DFT results

Calculations on Sc4Bi3Te [Cmmm] with r²SCAN+rVV10 yield an unscreened Drude plasma frequency ħω_p of 3.30 eV, a lowest volume plasmon energy Ep of 15.70 eV, an opaque-surface solar absorptance α_sol of 58 %, a fraction of daylight transmitted by a 10-nm-thick film of 30 %, a hyperbolic bandwidth of 0.00 eV and an interband ε2 averaged over 800–2500 nm of 10.
Calculations on Ba₄Ag₂In [R-3m, No. 166] with r2SCAN meta-GGA yield a d ln M/d ln V of 0.59 and a hydrostatic bulk modulus of 18.8 GPa.